Calculated properties

1. gamma-GaSe (R3m), +2.4% biaxial strain in the (0001) plane: PET-OMAD-S+D3(BJ) (machine-learned potential) (remark: without LO-TO splitting) highest phonon wavenumber at q = 0 (without LO–TO splitting) 297 cm⁻¹ [observed: unstrained GaSe (γ, R3m): highest zone-centre phonon 307.4 cm⁻¹ (single crystal, 298 K, A1 mode, Raman scattering)]
2. HfSeTe, atomically thin sheet, biaxially strained in plane by +3%: RPBE calculated direct gap E_g,dir 0.988 eV